DFT results

## TiAlN2 [#141], Be diffusing interstitially, alloy with an ordered atomic arrangement
r2SCAN meta-GGA results
Bader charge of Be (at the transition state): 1.63 e
magnetic moment of Be (at the transition state): 0 μB
relaxation volume (at the transition state): 11.5 Å³
shortest Be-N distance (at the transition state): 1.59 Å
shortest Be-Al distance (at the transition state): 1.94 Å

## wurtzite AlN [P63mc], Be on Al's site next to Ti on Al's site, charge 0, atom: Be with 4 N at 1.80 to 1.93 Å, part of the defect
r2SCAN meta-GGA results
Bader charge of Be (ground state): 1.70 e

## wurtzite GaN [#186], Be interstitial defect, charge +2, atom: Be with 3 N at 1.68 Å and 6 Ga at 2.26 to 2.60 Å, part of the defect
r2SCAN meta-GGA results
Bader charge of Be (ground state): 1.68 e